DFT results

Task: estimate the RPBE result for Y at the Σ9 (221)[1-10] symmetric tilt grain boundary in fcc Cu (one solute atom per 0.77 nm²) (remark: the same calculation in r2SCAN missed its lab check).
Answer: segregation energy at the most stable site, relative to a substitutional site in bulk Cu (negative = favorable segregation) -1.13 eV